Relaxed structures from a DFT study of these cases:
- W on Zn's site with added H near the interface of amorphous HfO2 on amorphous InGaZn4O7
- W on Zn's site near the interface of amorphous HfO2 on amorphous InGaZn4O7

They can include metastable forms and reference structures, such as a clean host or a free molecule. Learned potentials proposed many of the starting structures, and made any amorphous part.

A periodic cell (Ga11HHf40In11O157WZn43, charge +4, net moment 1 μB), relaxed in r2SCAN:
264
Lattice="11 0 0 0 11 0 0 0 26.5684" pbc="T T T"
O 4.398 8.594 0.137
O 2.952 6.464 0.638
O 10.984 7.091 0.552
In 1.597 2.441 0.837
O 6.812 8.953 0.879
O 9.75 9.472 0.895
Zn 0.214 10.75 1.029
Zn 7.337 7.069 1.056
O 6.172 5.521 1.308
Zn 5.896 1.742 1.407
Zn 2.819 8.351 1.362
O 1.373 4.41 1.457
In 8.02 10.504 1.537
O 5.144 10.93 1.625
O 1.821 9.896 1.709
Zn 4.41 5.979 1.907
O 10.918 1.539 1.988
Zn 10.198 7.899 2.152
O 7.82 1.393 2.325
Zn 3.326 10.946 2.327
Zn 5.579 9.09 2.428
O 2.66 1.778 2.519
O 5.452 3.169 2.626
O 8.925 4.085 2.585
Zn 6.956 4.315 2.623
Ga 9.342 2.325 2.669
O 8.453 7.173 2.737
O 4.261 7.793 2.817
Zn 1.502 5.11 3.208
O 3.479 5.393 3.594
O 7.05 9.892 3.594
Zn 0.993 1.768 3.718
In 3.754 3.17 3.721
O 0.122 6.419 3.677
O 10.223 9.079 3.976
In 9.089 5.605 4.051
Zn 5.793 0.177 4.342
Zn 8.175 8.506 4.259
O 3.955 10.509 4.253
O 9.961 1.844 4.429
O 1.737 3.445 4.441
Ga 3.693 7.068 4.46
O 7.14 4.816 4.58
Zn 10.088 10.906 4.585
O 2.196 8.244 4.662
Ga 0.4 7.862 4.782
O 5.054 1.977 5.019
O 1.181 0.184 5.165
Ga 2.643 9.93 5.316
Zn 6.372 3.297 5.37
O 8.249 7.152 5.646
O 5.021 7.356 5.716
Zn 0.989 4.502 5.893
O 10.024 4.843 5.861
Zn 9.514 2.94 6.017
Zn 6.513 6.073 5.984
O 9.04 10.655 6.197
O 2.275 5.886 6.255
O 6.055 10.788 6.461
O 0.098 7.864 6.636
Zn 5.664 8.901 6.59
Ga 1.142 1.146 6.739
Zn 4.615 1.215 6.703
O 7.728 2.432 6.759
O 5.379 4.496 6.802
Ga 7.692 0.554 7.005
O 0.327 2.747 6.968
O 2.842 9.317 7.112
In 9.443 6.443 7.248
Zn 10.1 9.476 7.192
Zn 3.691 5.179 7.315
O 2.851 1.033 7.445
Zn 2.049 7.487 7.363
O 7.654 5.499 8.007
O 0.442 10.883 8.024
In 6.593 3.66 8.344
O 6.271 8.304 8.349
O 5.224 2.038 8.422
O 9.157 8.381 8.587
Ga 2.524 10.377 8.636
Zn 0.545 3.771 8.658
O 10.731 5.558 8.726
O 7.795 0.289 8.84
O 2.512 4.043 8.777
O 3.414 6.808 8.751
Zn 3.319 2.316 9.112
Zn 4.518 8.292 9.356
Zn 5.715 0.553 9.458
Ga 0.321 0.881 9.611
In 6.728 6.474 9.587
O 4.212 10.229 9.588
O 10.594 2.495 9.839
O 1.659 8.888 9.795
In 7.401 9.39 9.848
O 2.144 0.792 9.957
O 5.318 4.948 9.979
In 10.499 8.833 10.034
In 3.264 5.341 10.266
O 7.325 3.24 10.398
Ga 10.214 5.787 10.422
Zn 8.066 1.464 10.521
O 8.433 6.17 10.87
O 5.981 8.011 10.862
O 10.729 10.722 10.877
O 4.005 2.355 11.018
O 6.698 0.111 11.098
O 0.294 7.179 11.184
Zn 5.569 3.483 11.372
O 8.789 8.974 11.402
In 3.637 0.242 11.516
H 1.044 10.398 11.558
Zn 8.362 4.321 11.675
O 10.425 4.529 11.717
O 3.585 7.407 11.652
W 1.945 8.096 11.659
Zn 10.685 2.6 11.828
O 2.35 4.871 12.093
O 1.776 9.983 12.164
O 8.992 1.598 12.291
Zn 9.338 10.652 12.297
Zn 2.666 2.795 12.421
Zn 8.324 7.428 12.536
O 4.77 9.896 12.647
Ga 5.251 8.127 12.664
O 0.981 1.921 13.037
Zn 6.442 10.92 13.045
Zn 0.425 5.591 13.108
O 5.132 4.129 13.156
O 3.733 1.091 13.438
O 6.59 7.07 13.389
O 1.479 7.474 13.434
O 8.185 4.159 13.561
Zn 3.485 5.085 13.747
O 6.543 1.734 13.827
O 9.658 6.695 13.773
O 10.236 10.037 13.871
Zn 0.948 0.093 13.976
Ga 8.284 2.343 13.951
Zn 6.478 5.132 14.021
O 7.276 9.645 14.24
O 2.921 3.279 14.391
Zn 10.701 8.215 14.377
O 10.941 4.407 14.632
O 4.539 8.219 14.559
Zn 4.046 10.402 14.607
Hf 4.809 2.338 14.721
O 2.169 9.881 14.957
Hf 1.118 2.849 15.081
O 9.385 1.561 15.184
Hf 9.265 5.342 15.373
O 3.023 5.879 15.415
Hf 2.571 7.851 15.388
Hf 6.548 7.899 15.55
Hf 8.815 10.32 15.457
O 7.274 5.95 15.611
O 0.989 1.03 15.765
O 4.769 0.763 16.004
O 5.088 3.903 15.995
O 0.649 7.673 15.994
O 8.526 8.343 16.087
O 8.226 3.779 16.17
O 7.589 0.479 16.551
O 10.438 9.9 16.575
O 1.851 3.478 16.836
O 5.349 6.64 16.963
O 5.888 9.171 16.969
Hf 1.424 10.41 17.009
O 9.768 6.024 17.147
O 2.945 8.838 17.112
Hf 8.78 2.114 17.24
Hf 3.384 4.812 17.178
Hf 6.614 4.742 17.386
Hf 10.277 7.981 17.541
Hf 5.859 0.146 17.682
O 10.229 3.518 18.066
O 2.057 0.832 18.182
Hf 4.497 7.981 18.192
O 10.199 0.984 18.261
O 7.255 2.906 18.293
O 2.999 6.372 18.383
O 4.891 4.339 18.478
Hf 0.913 2.395 18.554
O 0.603 9.287 18.622
O 7.652 5.851 18.723
O 8.86 8.684 18.9
O 4.711 9.959 18.94
O 7.472 0.329 19.011
O 5.121 1.559 19.202
O 2.299 3.912 19.225
Hf 9.541 5.156 19.207
O 0.198 6.742 19.2
Hf 9.309 10.653 19.606
O 5.626 7.479 19.825
Hf 4.182 3.31 20.091
Hf 1.77 5.713 20.165
Hf 7.179 2.043 20.324
Hf 7.667 7.75 20.286
O 8.622 3.673 20.385
O 0.579 2.073 20.514
Hf 1.133 8.911 20.498
Hf 4.367 0.049 20.563
O 2.408 10.434 20.63
O 8.951 1.176 20.848
O 10.899 4.713 20.778
O 2.684 7.588 20.751
O 8.935 6.431 20.938
O 10.835 10.404 21.035
O 3.342 1.771 21.145
O 5.891 3.478 21.106
O 3.532 4.994 21.245
O 8.317 9.557 21.26
O 6.154 0.58 21.451
Hf 9.961 2.792 21.606
Hf 4.692 7.392 21.691
Hf 1.584 0.872 21.87
O 4.721 9.475 21.851
O 10.951 7.95 22.031
O 6.712 8.006 22.16
O 1.379 5.877 22.351
Hf 10.154 5.936 22.513
O 7.846 2.564 22.681
O 5.745 5.911 22.656
Hf 6.585 10.057 22.704
O 1.65 3.098 22.895
Hf 9.92 9.879 22.877
O 10.825 1.145 22.996
Hf 6.51 4.089 22.99
O 1.504 9.693 22.951
Hf 2.859 4.555 23.157
O 10.267 3.96 23.253
O 3.593 7.361 23.384
Hf 1.552 7.67 23.443
O 8.249 5.488 23.452
O 4.592 3.472 23.629
O 8.284 10.883 23.565
O 2.535 0.887 23.708
O 8.87 8.245 23.759
Hf 7.104 7.098 24.092
O 5.71 0.602 24.242
Hf 0.429 2.492 24.546
O 10.967 6.722 24.475
O 6.061 8.916 24.505
Hf 7.733 1.505 24.649
Hf 4.074 1.852 24.85
O 2.449 5.676 24.826
O 10.757 9.708 24.778
Zn 9.073 4.181 24.946
Hf 1.844 10.425 24.93
O 7.141 3.565 24.984
O 9.498 2.087 25.183
O 5.611 6.119 25.262
O 2.14 8.429 25.27
O 2.344 2.929 25.496
Hf 3.916 7.148 25.451
Hf 9.874 8.085 25.637
O 3.64 0.02 25.822
O 10.914 4.133 25.765
O 8.211 6.988 25.894
O 0.855 0.863 26.033
Hf 5.532 10.173 26.065
O 7.213 0.429 26.348
Zn 5.866 4.381 26.26
O 5.033 2.608 26.426
Hf 1.101 5.603 26.405

A periodic cell (Ga11HHf40In11O157WZn43, charge +4, net moment 1 μB), relaxed in r2SCAN:
264
Lattice="11 0 0 0 11 0 0 0 26.5684" pbc="T T T"
O 4.4 8.576 0.12
O 10.977 7.077 0.543
O 2.955 6.442 0.626
In 1.577 2.434 0.839
O 6.804 8.936 0.878
O 9.742 9.454 0.885
Zn 0.2 10.737 1.022
Zn 7.332 7.054 1.057
O 6.169 5.501 1.303
Zn 5.89 1.733 1.421
Zn 2.825 8.332 1.356
O 1.357 4.403 1.454
In 8.012 10.485 1.539
O 5.145 10.917 1.601
O 1.823 9.884 1.658
Zn 4.405 5.952 1.904
O 10.903 1.524 1.985
Zn 10.186 7.877 2.151
O 7.81 1.384 2.307
Zn 3.32 10.938 2.293
Zn 5.57 9.079 2.432
O 2.65 1.765 2.509
O 5.437 3.153 2.641
O 8.913 4.073 2.594
Zn 6.943 4.3 2.634
Ga 9.329 2.312 2.677
O 8.441 7.161 2.737
O 4.255 7.771 2.806
Zn 1.482 5.097 3.209
O 3.462 5.374 3.584
O 7.043 9.884 3.586
Zn 0.982 1.746 3.714
In 3.733 3.152 3.73
O 0.105 6.409 3.671
O 10.217 9.071 3.97
In 9.069 5.594 4.064
O 3.94 10.476 4.202
Zn 5.763 0.158 4.348
Zn 8.161 8.495 4.267
O 9.945 1.824 4.434
O 1.713 3.43 4.431
Ga 3.686 7.044 4.452
O 7.119 4.795 4.588
Zn 10.073 10.89 4.599
O 2.189 8.222 4.654
Ga 0.388 7.851 4.778
O 5.009 1.962 5.042
O 1.194 0.187 5.153
Ga 2.642 9.915 5.294
Zn 6.34 3.279 5.378
O 8.248 7.129 5.641
O 5.013 7.325 5.705
Zn 0.973 4.487 5.891
O 10.009 4.826 5.865
Zn 9.501 2.922 6.029
Zn 6.506 6.046 6.007
O 9.012 10.618 6.2
O 2.271 5.852 6.259
O 6.005 10.762 6.412
O 0.101 7.853 6.629
Zn 5.606 8.881 6.598
Ga 1.155 1.151 6.729
O 7.707 2.394 6.749
Zn 4.609 1.212 6.75
O 5.367 4.461 6.824
Ga 7.64 0.51 6.976
O 0.329 2.746 6.968
O 2.861 9.317 7.092
Zn 10.108 9.466 7.203
Zn 3.679 5.146 7.34
In 9.439 6.433 7.257
Zn 2.055 7.479 7.336
O 2.838 1.043 7.496
O 7.643 5.454 7.987
O 0.457 10.87 7.976
O 6.253 8.278 8.336
In 6.592 3.598 8.355
O 5.19 2.015 8.48
O 9.157 8.343 8.576
Ga 2.491 10.36 8.638
Zn 0.571 3.799 8.656
O 10.725 5.568 8.741
O 3.413 6.808 8.728
O 7.634 0.24 8.799
O 2.53 4.044 8.836
Zn 3.29 2.292 9.152
Zn 4.501 8.296 9.345
Zn 5.69 0.531 9.543
Ga 0.227 0.869 9.566
In 6.708 6.414 9.563
O 4.163 10.237 9.61
O 10.636 2.541 9.827
O 1.637 8.899 9.788
In 7.468 9.326 9.794
O 2.022 0.739 10.002
O 5.308 4.881 10.002
In 10.491 8.848 10.05
In 3.277 5.399 10.293
O 7.322 3.116 10.4
Ga 10.199 5.782 10.441
Zn 8.164 1.34 10.492
O 10.061 10.839 10.47
O 5.971 7.903 10.841
O 8.395 6.071 10.868
O 3.957 2.26 11.085
O 6.754 0.024 11.153
O 0.263 7.196 11.197
Zn 5.563 3.402 11.366
O 8.762 8.84 11.423
H 5.335 9.729 11.364
In 3.362 0.23 11.612
O 3.506 7.288 11.648
Zn 8.365 4.218 11.656
O 10.436 4.512 11.728
W 1.874 8.184 11.707
Zn 10.688 2.569 11.809
O 2.322 4.841 12.101
O 4.813 9.703 12.181
O 9.019 1.595 12.335
Zn 2.56 2.89 12.293
O 1.748 9.883 12.286
Zn 9.238 10.583 12.268
Zn 8.262 7.32 12.524
Ga 5.111 7.907 12.634
O 1.032 1.833 12.976
O 5.146 4.089 13.146
Zn 0.435 5.58 13.104
Zn 6.259 10.98 13.114
O 6.514 7.008 13.425
O 4.11 0.73 13.519
O 1.504 7.416 13.485
O 8.214 4.154 13.565
Zn 3.495 5.007 13.74
O 9.627 6.662 13.787
O 10.171 9.996 13.835
Zn 0.882 0.01 13.949
O 6.6 1.765 13.907
Ga 8.34 2.34 13.972
Zn 6.488 5.058 14.065
O 7.172 9.668 14.247
O 2.974 3.095 14.277
Zn 10.681 8.181 14.353
O 4.452 8.332 14.468
O 10.968 4.356 14.621
Hf 4.854 2.317 14.753
Zn 4.024 10.347 14.949
Hf 1.151 2.791 15.041
O 2.104 9.845 15.011
O 9.404 1.53 15.22
Hf 9.276 5.293 15.359
O 3.035 5.829 15.386
Hf 2.518 7.795 15.401
Hf 8.76 10.314 15.427
Hf 6.529 7.897 15.519
O 7.291 5.938 15.626
O 0.971 0.993 15.728
O 5.109 3.912 15.983
O 0.609 7.636 15.999
O 4.736 0.84 16.142
O 8.459 8.348 16.083
O 8.225 3.741 16.171
O 7.567 0.475 16.544
O 10.387 9.865 16.539
O 1.902 3.432 16.773
O 5.327 6.66 16.925
O 5.791 9.2 16.891
Hf 1.358 10.396 17.015
O 9.747 6.005 17.14
O 2.906 8.839 17.131
Hf 3.401 4.794 17.18
Hf 8.782 2.08 17.262
Hf 6.639 4.736 17.392
Hf 10.22 7.969 17.53
Hf 5.875 0.154 17.719
O 10.244 3.5 18.064
O 2.061 0.818 18.153
O 10.24 0.956 18.239
Hf 4.484 7.987 18.178
O 7.274 2.927 18.315
O 2.988 6.369 18.344
Hf 0.934 2.384 18.535
O 4.909 4.337 18.473
O 0.503 9.306 18.642
O 7.655 5.859 18.736
O 8.807 8.684 18.876
O 7.53 0.372 18.994
O 4.764 9.937 18.967
O 5.141 1.549 19.217
O 2.322 3.911 19.171
Hf 9.552 5.144 19.204
O 0.195 6.74 19.185
Hf 9.346 10.633 19.604
O 5.617 7.46 19.809
Hf 4.197 3.296 20.086
Hf 1.776 5.706 20.143
Hf 7.662 7.723 20.275
Hf 7.21 2.044 20.353
O 8.646 3.674 20.398
O 0.618 2.061 20.495
Hf 1.135 8.895 20.488
Hf 4.38 0.037 20.576
O 2.418 10.416 20.604
O 2.695 7.579 20.711
O 8.994 1.172 20.838
O 10.929 4.697 20.753
O 8.956 6.425 20.929
O 10.861 10.403 21.046
O 3.354 1.759 21.148
O 5.896 3.479 21.1
O 3.524 4.976 21.223
O 8.342 9.542 21.25
O 6.179 0.556 21.441
Hf 10.007 2.785 21.591
Hf 4.695 7.39 21.681
Hf 1.595 0.846 21.866
O 4.72 9.468 21.865
O 10.959 7.955 22.026
O 6.716 7.998 22.143
O 1.382 5.882 22.334
Hf 10.159 5.928 22.511
O 5.744 5.904 22.636
O 7.828 2.546 22.658
Hf 6.598 10.041 22.706
O 1.651 3.103 22.89
O 1.541 9.686 22.947
Hf 9.921 9.87 22.87
O 10.836 1.144 22.979
Hf 6.513 4.084 22.989
Hf 2.863 4.558 23.143
O 10.27 3.958 23.236
O 8.248 5.48 23.442
O 3.587 7.335 23.369
Hf 1.55 7.665 23.445
O 4.591 3.468 23.625
O 8.291 10.877 23.555
O 2.519 0.895 23.716
O 8.866 8.239 23.752
Hf 7.106 7.087 24.087
O 5.713 0.59 24.231
Hf 0.447 2.474 24.54
O 10.959 6.712 24.463
O 6.066 8.901 24.495
Hf 7.732 1.492 24.646
O 2.441 5.664 24.816
O 10.77 9.686 24.761
Hf 4.078 1.848 24.852
Zn 9.084 4.162 24.934
Hf 1.853 10.413 24.936
O 7.152 3.554 24.974
O 9.505 2.077 25.156
O 5.612 6.098 25.246
O 2.144 8.412 25.267
Hf 3.916 7.128 25.442
O 2.354 2.916 25.508
Hf 9.869 8.076 25.636
O 3.646 0.01 25.812
O 10.922 4.116 25.751
O 8.206 6.979 25.888
O 0.85 0.852 26.025
Hf 5.538 10.159 26.061
O 7.233 0.395 26.327
Zn 5.879 4.368 26.256
O 5.056 2.59 26.42
Hf 1.1 5.591 26.402

A periodic cell (Ga11HHf40In11O157WZn43, charge +4, net moment 1 μB), relaxed in r2SCAN:
264
Lattice="11 0 0 0 11 0 0 0 26.5684" pbc="T T T"
O 4.346 8.642 0.191
O 10.984 7.113 0.509
O 2.94 6.482 0.691
In 1.588 2.458 0.85
O 9.743 9.474 0.846
O 6.757 8.926 0.928
Zn 0.206 10.744 1.03
Zn 7.317 7.069 1.061
O 6.181 5.487 1.334
Zn 5.989 1.801 1.444
O 1.358 4.416 1.462
Zn 2.817 8.336 1.468
In 8.01 10.469 1.541
O 5.243 10.995 1.502
O 1.827 9.908 1.715
Zn 4.434 5.987 1.93
O 10.972 1.524 1.99
Zn 3.388 0.017 2.052
Zn 10.184 7.907 2.089
O 7.895 1.401 2.255
O 2.724 1.797 2.468
O 9.021 4.092 2.531
Zn 5.518 9.156 2.507
Zn 7.044 4.344 2.638
Ga 9.402 2.327 2.653
O 8.481 7.158 2.706
O 5.629 3.08 2.844
O 4.261 7.745 2.891
Zn 1.584 5.1 3.211
O 0.235 6.487 3.534
O 3.567 5.325 3.599
O 7.148 9.914 3.564
Zn 1.057 1.726 3.714
In 3.807 3.111 3.752
O 10.293 9.165 3.836
O 4.158 10.406 3.85
In 9.193 5.609 4.007
Zn 8.177 8.478 4.243
Zn 5.896 0.164 4.401
O 10.018 1.813 4.413
O 1.783 3.423 4.406
O 7.284 4.729 4.594
Ga 3.798 6.967 4.558
Ga 0.479 7.962 4.582
Zn 10.067 10.906 4.577
O 2.311 8.27 4.904
O 4.97 1.848 5.098
Ga 2.906 10.048 5.067
O 1.428 0.268 5.161
Zn 6.379 3.176 5.237
O 8.372 7.114 5.558
O 10.166 4.827 5.762
O 5.137 7.289 5.799
Zn 1.109 4.437 5.91
Zn 9.596 2.957 5.984
Zn 6.646 5.998 5.983
O 2.485 5.823 6.137
O 9.239 10.566 6.29
O 0.085 7.765 6.378
O 6.293 10.725 6.399
O 7.843 2.328 6.616
O 5.491 4.322 6.719
O 3.755 9.971 6.726
Zn 4.659 0.965 6.769
Ga 1.202 1.171 6.772
Zn 5.615 8.892 6.824
Ga 7.853 0.496 6.992
O 0.394 2.775 6.974
Zn 1.958 7.42 6.962
In 9.539 6.369 7.173
Zn 10.381 9.379 7.203
Zn 3.89 5.166 7.268
O 2.798 1.155 7.743
O 7.651 5.553 7.846
O 0.565 10.826 7.937
In 6.777 3.527 8.198
O 5.348 1.895 8.404
O 2.16 8.541 8.445
Ga 2.805 10.328 8.361
O 6.671 8.421 8.477
Zn 0.691 3.728 8.733
O 2.686 4.133 8.655
O 10.73 5.42 8.68
O 9.89 8.129 8.717
O 4.42 6.428 8.785
O 7.825 0.175 8.885
Zn 3.546 2.446 8.989
Zn 5.88 0.235 9.267
In 6.504 6.488 9.34
In 8.307 9.208 9.525
O 4.351 10.113 9.487
Zn 3.991 8.146 9.599
Ga 0.413 0.518 9.687
O 8.116 3.117 9.702
In 0.691 8.662 9.941
O 0.383 2.26 9.979
O 5.792 4.442 10.287
In 3.717 5.064 10.286
Ga 9.986 5.87 10.266
O 1.953 10.624 10.255
O 10.271 10.242 10.433
Zn 7.894 1.435 10.481
O 8.214 6.36 10.74
O 2.529 7.836 10.934
O 3.532 2.277 10.957
O 5.474 7.701 11.002
H 6.034 8.498 10.996
O 6.041 0.933 11.211
Zn 7.875 4.311 11.183
O 0.143 7.042 11.195
In 3.775 0.12 11.374
O 10.006 4.382 11.354
Zn 5.412 2.836 11.56
O 7.838 9.267 11.579
Zn 10.515 2.54 11.672
Zn 9.321 10.447 12.142
O 8.915 1.398 12.151
W 1.802 6.731 12.252
Zn 2.429 2.464 12.526
Zn 7.994 7.501 12.473
O 1.319 5.057 12.595
O 4.703 9.734 12.605
O 3.594 6.48 12.84
Ga 4.832 7.923 12.912
Zn 6.41 10.738 12.917
Zn 10.091 5.021 13.113
O 0.663 1.984 13.169
O 5.151 3.89 13.22
O 8.054 4.016 13.155
O 3.652 1.011 13.391
O 6.358 7.06 13.519
O 1.35 7.853 13.573
Ga 8.167 2.241 13.721
O 9.333 6.721 13.749
O 10.067 10.029 13.835
O 6.461 1.569 13.901
Zn 6.557 5.07 13.876
Zn 0.584 0.253 14.196
Zn 3.786 5.015 14.246
O 2.795 3.301 14.306
Zn 10.445 8.199 14.382
O 7.086 9.61 14.395
Hf 4.726 2.269 14.704
Zn 3.887 10.411 14.66
O 4.316 8.388 14.795
O 10.558 4.507 14.907
O 9.166 1.518 15.076
Hf 0.974 3.103 15.116
O 1.933 10.068 15.104
Hf 8.66 10.311 15.469
O 7.108 5.92 15.613
O 2.846 6.019 15.626
Hf 6.418 7.894 15.6
Hf 2.328 7.968 15.563
Hf 9.154 5.766 15.744
O 0.745 1.317 15.89
O 4.87 3.952 15.94
O 0.367 7.527 15.978
O 8.51 8.143 16.019
O 4.68 0.759 16.054
O 8.24 3.976 16.235
O 10.345 9.911 16.522
O 7.57 0.464 16.655
O 1.717 3.671 16.867
O 5.208 6.646 17.008
Hf 8.758 2.199 17.122
O 5.863 9.171 17.07
Hf 1.241 10.68 17.114
Hf 6.478 4.694 17.348
Hf 3.27 4.925 17.332
O 2.649 8.909 17.29
O 9.754 6.158 17.574
Hf 5.812 0.17 17.737
Hf 10.335 8.115 17.716
O 10.094 3.57 18.128
O 2.015 1.067 18.225
O 10.128 1.061 18.215
O 7.18 2.819 18.215
Hf 4.416 8.052 18.24
O 4.803 4.274 18.484
Hf 0.816 2.578 18.619
O 2.998 6.472 18.575
O 7.424 5.763 18.714
O 0.321 9.692 18.74
O 8.76 8.732 18.864
O 4.583 10.016 18.951
O 7.363 0.218 19.109
O 5.078 1.573 19.261
O 2.234 4.036 19.27
Hf 9.251 5.084 19.332
O 0.475 7.252 19.353
Hf 9.318 10.689 19.584
O 5.554 7.572 19.849
Hf 4.122 3.349 20.153
Hf 7.08 1.977 20.303
Hf 1.728 5.838 20.272
Hf 7.589 7.876 20.32
O 8.471 3.636 20.456
Hf 1.052 8.952 20.525
Hf 4.289 0.073 20.603
O 0.482 2.165 20.564
O 2.337 10.514 20.607
O 10.815 4.91 20.701
O 8.879 1.177 20.833
O 8.83 6.499 20.918
O 2.619 7.678 20.993
O 5.845 3.465 21.131
O 10.774 10.463 21.108
O 3.278 1.818 21.172
O 3.526 5.072 21.287
O 8.29 9.575 21.271
O 6.074 0.62 21.522
Hf 9.834 2.754 21.701
Hf 4.653 7.402 21.738
Hf 1.523 0.92 21.883
O 4.655 9.506 21.892
O 10.901 7.991 22.051
O 6.651 8.05 22.196
O 1.336 5.875 22.398
Hf 10.104 6.007 22.537
O 7.85 2.56 22.736
O 5.744 5.917 22.686
Hf 6.501 10.095 22.77
O 1.647 3.144 22.938
O 1.488 9.738 22.942
Hf 9.858 9.885 22.895
O 10.768 1.218 23.015
Hf 6.492 4.087 23
O 10.249 4.016 23.234
Hf 2.856 4.594 23.21
O 3.603 7.33 23.444
Hf 1.57 7.713 23.404
O 8.221 5.501 23.452
O 8.237 10.899 23.571
O 2.505 0.923 23.718
O 4.58 3.487 23.661
O 8.836 8.232 23.749
Hf 7.062 7.105 24.115
O 5.677 0.609 24.286
O 10.964 6.765 24.441
O 6.02 8.911 24.537
Hf 0.427 2.531 24.57
Hf 7.733 1.514 24.696
O 10.727 9.733 24.768
Hf 4.052 1.876 24.9
O 2.454 5.681 24.883
Hf 1.815 10.449 24.926
O 7.121 3.579 24.997
Zn 9.055 4.213 24.951
O 9.489 2.135 25.202
O 2.132 8.457 25.241
O 5.585 6.149 25.312
O 2.342 2.956 25.523
Hf 3.889 7.186 25.51
Hf 9.86 8.094 25.622
O 10.9 4.17 25.753
O 3.596 0.056 25.857
O 8.2 6.986 25.894
O 0.831 0.887 26.027
Hf 5.521 10.194 26.1
O 7.278 0.36 26.31
Zn 5.855 4.401 26.264
Hf 1.099 5.611 26.43
O 5.035 2.627 26.482
